First-principles data

[PBEsol+DMFT] Y3CoZn2Al3 in P-62m: largest paramagnetic-state d-shell local moment at long times = 0.256 Bohr magnetons, maximum equal-time d-shell moment = 1.416 Bohr magnetons, m*/m_band = 1.109
[PBEsol+DMFT] Ge2MnTe4 in R-3m, No. 166, ε_biax = +1% in the (0001) plane: largest paramagnetic-state d-shell local moment at long times = 3.641 Bohr magnetons, maximum equal-time d-shell moment = 3.786 Bohr magnetons
[PBEsol+DMFT] CoRhAl5 in R3m, No. 160: largest paramagnetic-state d-shell local moment at long times = 0.331 Bohr magnetons, maximum equal-time d-shell moment = 1.374 Bohr magnetons, m*/m_band = 1.446
[PBEsol+DMFT] Ti6RhCu in I4/mmm, No. 139: largest paramagnetic-state d-shell local moment at long times = 0.160 Bohr magnetons, maximum equal-time d-shell moment = 1.670 Bohr magnetons, m*/m_band = 1.196
[PBEsol+DMFT] Ba2PdF6 in I4/mmm: largest paramagnetic-state d-shell local moment at long times = 1.819 Bohr magnetons, maximum equal-time d-shell moment = 1.865 Bohr magnetons
[PBEsol+DMFT] TmMn2Ge2 in I4/mmm, No. 139, ε_biax = +1.5% in the (110) plane: largest paramagnetic-state d-shell local moment at long times = 2.310 Bohr magnetons, maximum equal-time d-shell moment = 2.844 Bohr magnetons
[PBEsol+DMFT] CaMgCo2Si2 in P-3m1, No. 164, at 9 GPa: largest paramagnetic-state d-shell local moment at long times = 0.175 Bohr magnetons, maximum equal-time d-shell moment = 1.315 Bohr magnetons, m*/m_band = 1.298
[PBEsol+DMFT] FeCu7 in Fm-3m, No. 225 (remark: not the ground state): largest paramagnetic-state d-shell local moment at long times = 2.388 Bohr magnetons, maximum equal-time d-shell moment = 2.588 Bohr magnetons
[PBEsol+DMFT] CoIn6 in P4/mmm, No. 123, under uniaxial strain of -2% in the [100] direction: largest paramagnetic-state d-shell local moment at long times = 0.330 Bohr magnetons, maximum equal-time d-shell moment = 1.422 Bohr magnetons, m*/m_band = 1.278
[PBEsol+DMFT] Hf3V4N7 in C2/m, No. 12: largest paramagnetic-state d-shell local moment at long times = 0.302 Bohr magnetons, maximum equal-time d-shell moment = 1.747 Bohr magnetons, m*/m_band = 1.446
[PBEsol+DMFT] Zr4MoIr3 in I4/mmm: largest paramagnetic-state d-shell local moment at long times = 0.030 Bohr magnetons, maximum equal-time d-shell moment = 1.659 Bohr magnetons, m*/m_band = 1.011
[PBEsol+DMFT] Ni3AuSn2 in P6/mmm, No. 191: largest paramagnetic-state d-shell local moment at long times = 0.103 Bohr magnetons, maximum equal-time d-shell moment = 0.973 Bohr magnetons, m*/m_band = 1.417
[PBEsol+DMFT] W2CrTe4Se2 in P3m1, No. 156: largest paramagnetic-state d-shell local moment at long times = 2.517 Bohr magnetons, maximum equal-time d-shell moment = 2.979 Bohr magnetons
[PBEsol+DMFT] RuMnPt3Ni in P4mm, No. 99, at 2 GPa: largest paramagnetic-state d-shell local moment at long times = 3.828 Bohr magnetons, maximum equal-time d-shell moment = 3.949 Bohr magnetons
[PBEsol+DMFT] Fe6CoNi5 in P2/m, No. 10, at 9 GPa: largest paramagnetic-state d-shell local moment at long times = 1.870 Bohr magnetons, maximum equal-time d-shell moment = 2.389 Bohr magnetons
[PBEsol+DMFT] BaMoSbO6 in P-31c, No. 163: largest paramagnetic-state d-shell local moment at long times = 0.680 Bohr magnetons, maximum equal-time d-shell moment = 1.622 Bohr magnetons
[PBEsol+DMFT] MnAu2In in Pmmm: largest paramagnetic-state d-shell local moment at long times = 3.721 Bohr magnetons, maximum equal-time d-shell moment = 3.817 Bohr magnetons
[PBEsol+DMFT] Sc2CrNi9 in P4/mmm, No. 123, keeping the Sc2CrPt9 lattice: largest paramagnetic-state d-shell local moment at long times = 4.377 Bohr magnetons, maximum equal-time d-shell moment = 4.459 Bohr magnetons
[PBEsol+DMFT] MnOsSi2 in P21: largest paramagnetic-state d-shell local moment at long times = 0.690 Bohr magnetons, maximum equal-time d-shell moment = 1.955 Bohr magnetons, m*/m_band = 1.611
[PBEsol+DMFT] Zr6IrCo in I4/mmm, on the lattice of Ti6IrCo: largest paramagnetic-state d-shell local moment at long times = 0.492 Bohr magnetons, maximum equal-time d-shell moment = 1.481 Bohr magnetons, m*/m_band = 1.269
[PBEsol+DMFT] CuAlF6 in P-3, No. 147, ε_biax = -0.8% in the (0001) plane: largest paramagnetic-state d-shell local moment at long times = 1.805 Bohr magnetons, maximum equal-time d-shell moment = 1.850 Bohr magnetons
[PBEsol+DMFT] SrMoPO2 in P4/mmm, No. 123, at 4 GPa: largest paramagnetic-state d-shell local moment at long times = 0.176 Bohr magnetons, maximum equal-time d-shell moment = 1.714 Bohr magnetons, m*/m_band = 1.143
[PBEsol+DMFT] Ag3NbSe2Te2 in Fmm2, No. 42: largest paramagnetic-state d-shell local moment at long times = 0.000 Bohr magnetons, maximum equal-time d-shell moment = 1.701 Bohr magnetons
[PBEsol+DMFT] NbCo4Pt in F-43m: largest paramagnetic-state d-shell local moment at long times = 0.583 Bohr magnetons, maximum equal-time d-shell moment = 1.740 Bohr magnetons, m*/m_band = 1.803